BaMnS$_2$O$_8$ in P321, trigonal, v$_{\mathrm{O}}^{0}$ center (3-fold site), 36-atom cell, from the pure elements / r²SCAN (remark: doubtful: the cells may differ in a second way, such as a distortion that only some of them made, so their differences needn't come from the stated change) / formation energy 2.84 eV
2H-VSe2 in P63/mmc, neutral O interstitial, 24-atom cell, V-rich / N12 (remark: doubtful: it includes the strain energy of another functional's geometry) / formation energy 2.44 eV
V-Cr-Mn compound V$_2$CrMn in Fm-3m, cubic, neutral vanadium on the Cr site, 32-atom cell, from the pure elements / r²SCAN / formation energy -0.08 eV
Sc-Zr-In compound Sc$_5$ZrIn$_4$ in P4/mmm, tetragonal, v$_{\mathrm{Sc}}^{0}$ center (site 2 of 3), 40-atom cell, from the pure elements / r²SCAN / formation energy 1.33 eV
ordered Ga$_{0.4}$Al$_{0.6}$As$_{0.8}$Sb$_{0.2}$ in Imm2, orthorhombic, v$_{\mathrm{Al}}^{0}$ center (site 1 of 3), 30-atom cell, from the pure elements / GGA-PBEsol / formation energy 3.71 eV
Zr$_5$NbCN$_5$ in P4/mmm, tetragonal, Nb$_{\mathrm{Zr}}^{0}$ center (next to 1 C and 5 N), 48-atom cell, from the pure elements / optB88-vdW (remark: doubtful: it includes the strain energy of another functional's geometry) / formation energy 1.47 eV
La7Bi3N2 in I4/mmm, neutral Bi-on-La antisite (site 1 of 3), 24-atom cell, from the pure elements / MACE-MPA-0 (machine-learned potential) / formation energy 0.10 eV
niobium tungsten chromium nitride NbW$_4$CrN$_6$ in P-6m2, hexagonal, v$_{\mathrm{W}}^{0}$ center (site 2 of 2), 48-atom cell, from the pure elements / SevenNet-0 (machine-learned potential) (remark: not the ground state) / formation energy 0.35 eV
ScSbTe in I4/mmm, tetragonal, v$_{\mathrm{Sb}}^{0}$ center, 30-atom cell, from the pure elements / r2SCAN+D3(BJ)-ATM+SOC (remark: doubtful: it includes the strain energy of another functional's geometry) / formation energy -0.49 eV
Ba-Au-In compound Ba$_3$Au$_2$In$_7$ in C2/m, monoclinic, B$_{\mathrm{i}}^{0}$ center, 36-atom cell, from the pure elements / HSE (remark: doubtful: it includes the strain energy of another functional's geometry) / formation energy 2.69 eV
HfCo4Zn8 in C2/m, neutral Zn vacancy (14-fold site), 26-atom cell, from the pure elements / r²SCAN / formation energy 1.41 eV
ZrMo3C2N2 in C2/m, neutral Mo-on-N antisite, 32-atom cell, from the pure elements / r²SCAN (remark: doubtful) / formation energy 7.96 eV
Zr4InTe8 in R-3m, neutral N interstitial, 26-atom cell, from the pure elements / LDA (remark: doubtful: it includes the strain energy of another functional's geometry) / formation energy -0.64 eV
Zn$_7$S$_4$Te$_3$ in R3m, rhombohedral, Cu$_{\mathrm{i}}^{0}$ center, 42-atom cell, from the pure elements / HSE (remark: doubtful: it includes the strain energy of another functional's geometry) / formation energy 2.42 eV
CeCr$_2$CSi$_2$ in P4/mmm, tetragonal, C$_{\mathrm{Si}}^{0}$ center, 24-atom cell, from the pure elements / GGA-PBEsol / formation energy 2.22 eV
Ir in C2/m, monoclinic, v$_{\mathrm{Ir}}^{0}$ center (site 2 of 2), 27-atom cell, from the pure elements / r2SCAN+SOC (remark: doubtful: it includes the strain energy of another functional's geometry) / formation energy 1.42 eV